Computed values

## RuCo<sub>4</sub>Cu<sub>9</sub> in P-6m2, cobalt-site rhodium (RhCo) (site 1 of 2), Rh doping level: 8.33%
DFT-PBEsol results
density of states within about 0.4 eV of the Fermi energy: 0.856 states/eV per atom
spin polarization around the Fermi energy: -43.27 %
total magnetic moment per cell: 17.21 μB
maximum site-projected spin moment: 1.630 μB

## Co<sub>2</sub>NiAl(11-20) slab in R3m, 6.4 Å thick film
DFT-r2SCAN results
density of states within about 0.2 eV of the Fermi energy: 0.748 states/eV per atom
spin polarization around the Fermi energy: -45.36 %
maximum site-projected spin moment: 2.097 μB

## ZnWO4 in P2/c, Ti substituting for W, 1 in 4
DFT-PBEsol results
remark: doubtful: the moment doesn't fit the electron count, so bands are partly filled on this k-mesh
theoretical widest gap in the density of states around E<sub>F</sub>: 2.794 eV
theoretical energy gap between occupied and unoccupied states: 0.000 eV

## ScVAsPO8 in Cm
DFT-HSE06 results
maximum site-projected spin moment: 1.871 μB

## Sc<sub>6</sub>Ru<sub>5</sub>Ge in Immm
DFT-PBEsol results
density of states within about 0.4 eV of the Fermi energy: 0.453 states/eV per atom
G<sub>H</sub>: 66.18 GPa
VRH Young's modulus: 172.6 GPa
Hill-averaged Poisson ratio: 0.304
longitudinal acoustic velocity (polycrystalline average): 5.695 km s⁻¹
speed of sound (shear waves, polycrystal): 3.020 km s⁻¹

## Rh<sub>3</sub>CoAl<sub>4</sub> in P4/mmm
SCAN results
magnetic moment per atom: 0.07 μ_B/atom

## ordered In<sub>0.5</sub>Al<sub>0.5</sub>P in Pm, indium-site cadmium (CdIn) (site 3 of 3), site fraction 1/6
DFT (LDA) results
remark: doubtful: it includes the strain energy of another functional's geometry
substitution energy: 1.08 eV

## Co<sub>2</sub>HfSi<sub>2</sub> in I4/mmm
AM05 results
density of states within about 0.4 eV of the Fermi energy: 0.564 states/eV per atom

## Sb4CuNiC2S4 in Cm
PET-OMat-S (machine-learned potential) results
G<sub>H</sub>: 18.97 GPa
VRH Young's modulus: 51.61 GPa
ω<sub>max</sub>(Γ) of the simulation cell: 398.4 cm-1
Hill-averaged Poisson ratio: 0.360
longitudinal acoustic velocity (polycrystalline average): 3.964 km s⁻¹
speed of sound (shear waves, polycrystal): 1.851 km s⁻¹

## Y<sub>4</sub>InS<sub>3</sub> in I4/mmm
MS0 results
density of states within about 0.4 eV of the Fermi energy: 0.264 states/eV per atom

## BaPd2Ga in R-3m, (11-20) surface, 8.8 Å film
r2SCAN+SOC results
vacuum work function: 3.10 eV

## ZrAgAl(10-10) slab in P-62m, 5.9 Å thick film
DFT-r2SCAN results
density of states within about 0.2 eV of the Fermi energy: 1.158 states/eV per atom